DFT results

| Compound | System | Theory | Remark | ¹⁷O quadrupole coupling constant (C_Q) [MHz] |
|---|---|---|---|---|
| underdense amorphous InGaZnO₄ of density 5.24 g/cm³ | O atom (bonded to 1 In, 1 Ga and 2 Zn; 2.77 Å from the defect) at an O vacancy holding two H (charge 0; as two H on metals; the missing O was bonded to 2 In and 1 Ga; nearest metals Ga at 1.8 Å, In at 2.3 Å, In at 2.4 Å, Ga at 3.2 Å and Ga at 3.4 Å) | HSE06 on r²SCAN geometries | such values missed their lab check; a learned potential made the glass | 4.93 |